First-principles data

## La12Sc6CoPt11 (Amm2)
DFT-r2SCAN results
density of states within about 0.4 eV of the Fermi level: 0.957 states/eV per atom

## indium gallium aluminum antimonide In4Ga3AlSb8 (Pm), neutral In on the Ga site (site 2 of 3), supercell size: 32 atoms
rSCAN results
computed gap between filled and empty levels: 0.124 eV

## titanium niobium tungsten nitride TiNbWN3 (P-6), neutral vacancy on the Nb sublattice, supercell size: 36 atoms
HSE12s results
density of states within about 0.4 eV of the Fermi level: 0.125 states/eV per atom

## Nb-Ir-Al compound NbIr3Al2 (P4/mmm)
DFT-r2SCAN results
computed band gap: 0.00 eV

## CdPd8Te6 (P1), far pair
DFT-PBEsol results
remark: doubtful: the reference from which the result counts may be unsound
interaction energy of the pair (negative for attraction): 0.096 eV

## Zr-Fe-Co compound ZrFeCo4 (F-43m), neutral vacancy on the Fe sublattice, 24 atoms per supercell, pure elements as reference
DFT-HSE06 results
remark: doubtful: it includes the strain energy of another functional's geometry
defect formation energy: 1.97 eV

## NaLiBe2P2 (P-3m1), (11-20) surface, 3.6 Å film
DFT-PBEsol results
ionization energy: 4.25 eV

## Ca-Ir-Ga-Al compound Ca2Ir2GaAl (C2/c)
BLYP results
remark: doubtful: it includes the strain energy of another functional's geometry
energy of formation: -0.77 eV/atom

## Y-Pd-Au-In compound YPdAuIn (F-43m), (110)-oriented surface, 9.6 Å thick layer
vdW-DF3-opt2 results
work function: 3.88 eV

## O4 Sr1 Te1 (I41/a), neutral vacancy on the Te sublattice, supercell size: 24 atoms
DFT-HSE06 results
remark: doubtful: two programs disagree under PBEsol
largest spin moment on one atom: 1.413 μB

## Ba-Mg-Ag-Zn compound BaMg2Ag4Zn (R-3m), (11-20)-oriented surface, 11.5 Å thick layer
optB88-vdW results
remark: doubtful: it includes the strain energy of another functional's geometry
surface energy: 0.88 J/m2

## ordered Ge0.75Si0.25(100) surface (P21/m), H-capped slab of thickness 13.7 Å
r²SCAN+rVV10 results
ionization energy: 4.48 eV